Calculated properties

1. Hf2C [P-3m1]: r2SCAN compression modulus 148 GPa
2. ZrNi<sub>2</sub>Sn [P6<sub>3</sub>/mmc]: SevenNet-l3i5 (machine-learned potential) compression modulus 129 GPa
3. C<sub>4</sub>Cl<sub>3</sub>CoO<sub>4</sub>Si [R3]: r2SCAN+D3(BJ) compression modulus 9 GPa
4. ordered TiGa<sub>0.5</sub>Al<sub>1.5</sub> [R-3m]: HSE03 compression modulus 121 GPa